{"compound": "zinc-blende AlAs", "space_group": "F-43m", "system": "F on As's site", "method": "DD-RSH-CAM", "distance from the F atom to its nearest neighbour, Al (charge -2) [Å]": 1.74, "displacement of the F atom from the lattice site (charge -2) [Å]": 1.38}
{"compound": "YAl3N4", "space_group": "Cm", "system": "F interstitial defect (F(i)), ordered phase of the alloy", "method": "HSE", "remark": "the guest may have taken a host atom's site", "distance from the F atom to its nearest neighbour, Al (charge +2) [Å]": 1.95, "distance from the F atom to its nearest neighbour, Al (charge +1) [Å]": 1.95}